Simulation summary

When Zn3CdSe8 (space group No. 148) is calculated with DFT (LDA) (remark: doubtful), the mean electron mass is 0.28 m_e.

When Ga2SSeTe (space group No. 8) is calculated with r2SCAN+D3(BJ)-ATM+SOC (remark: doubtful), the mean electron mass is 0.22 m_e.

When Cd2HgSSe2 (space group No. 119) is calculated with SCAN, the mean electron mass is 0.04 m_e.

We ran DFT-PBEsol on Cs2Li2TiSe4 (space group C222) and found that its mean electron mass is 1.76 m_e.